First-principles data

binary-encounter-Bethe (BEB) theory on G0W0 levels//ωB97X-D3(BJ) predicts that gaseous GeH2Me2 (name: dimethylgermane) (remark: not checked against measurements) has a total EI cross section (12 eV) of 0.246 Å², a total EI cross section (15 eV) of 1.49 Å², a total EI cross section (20 eV) of 4.24 Å², a total EI cross section (30 eV) of 7.95 Å², a total EI cross section (50 eV) of 10.6 Å² and a total EI cross section (70 eV) of 10.9 Å².

r²SCAN predicts that a Ca-for-Hf substitution adjacent to an Al-for-Hf substitution in monoclinic HfO₂ (P2₁/c) (charge -3, atom: O with 1 Al at 1.82 Å, 1 Hf at 2.01 Å and 1 Ca at 2.31 Å, 1.8 Å from the defect) has a ground-state partial charge on oxygen from Bader analysis of -1.44 e and a Bader charge difference Δq of O (defective minus pristine crystal) of -0.15 e.

DD-r²SCAN predicts that an Y-for-Hf substitution adjacent to a P-for-Si substitution in hafnon (HfSiO₄) (in its lowest form at each charge) (remark: not checked against measurements) has an algebraically smallest eigenvalue of P_ij, the elastic dipole tensor, in the 0 charge state (positive if the crystal expands) of 6.0 eV, an intermediate eigenvalue of the elastic dipole tensor in charge state 0 (positive for lattice expansion) of 11.4 eV and a P_1 in the 0 charge state (elastic dipole principal values ordered P_1 ≥ P_2 ≥ P_3, positive for dilatation of the crystal) of 11.5 eV.

HSE06 gives a La-for-Zr substitution in monoclinic ZrO₂ (net spin 1 μB at charge 0 and 0 μB at charge -1) (remark: the same atoms are lower as another defect) a configuration-coordinate difference ΔQ between the q = 0 and q = -1 equilibrium geometries of 2.94 amu^½ Å and a maximum ionic displacement between the 0 and -1 charge states of 0.27 Å.

HSE06 predicts that a B-for-C substitution adjacent to an As-for-Si substitution in 4H-SiC (4H polytype, charge +1, spin 1/2, on the quasi-cubic site of C and the quasi-cubic site of Si, about C1 symmetry, nucleus: Si with 3 C at 1.87 to 1.91 Å and 1 B at 1.98 Å, 1.98 Å from the atom with the most spin) (remark: probably depends on the cell's size; the isotropic part lacks core polarization) has a weakest principal silicon-29 hyperfine coupling of 16.1 MHz, a ²⁹Si hyperfine parameter A_2 (principal values ordered by magnitude) of 17.9 MHz and a ²⁹Si A-tensor eigenvalue of greatest magnitude of -20.5 MHz.

HSE06 ΔSCF gives an Al atom (bonded to 4 O at 1.73 to 1.81 Å; 2.2 Å from the defect's centre; 2.6 Å into the amorphous Al2O3 from the interface at the Ga face (0001) of Al0.25Ga0.75N) at an O vacancy (charge +2; 3.0 Å into the amorphous Al2O3 from the interface at the Ga face (0001) of Al0.25Ga0.75N) in a stack of Al2O3 on Al0.25Ga0.75N(0001) (remark: atoms' shifts narrowly missed their lab check; one small model of the interface; the glass has partly ordered; the frozen core made Al's shifts 12% off in test molecules) an Al 2p BE shift vs. the same atom without the defect of 1.15 eV.

CCSD(T)//ωB97X-D3(BJ) predicts that Ti(CH₃)Cl₃ + CH₃OH → Ti(CH₃O)(CH₃)Cl₂ + HCl (gas-phase protonolysis) (remark: the same calculation in ωB97M-V missed its lab check on activation energies; its basis overbinds saddles with such heavy atoms, so the barrier is probably too low) has an enthalpy of activation at 298 K (singlet pathway, from separated reactants) of 16.9 kJ/mol.

r²SCAN predicts that a N monovacancy adjacent to a Sc-for-Al substitution in AlN (in its lowest form at each charge) (remark: not checked against measurements) has a lowest principal value of the defect elastic dipole, q = +1, Fermi energy at the valence-band maximum (expansion positive) of 3.1 eV, a middle principal elastic dipole moment at charge +1, Fermi level at VBM (sign convention: positive expands the crystal) of 5.9 eV and a maximum eigenvalue of the elastic dipole tensor P_ij for q = +1 and E_F = E_VBM (positive = expansive) of 8.8 eV.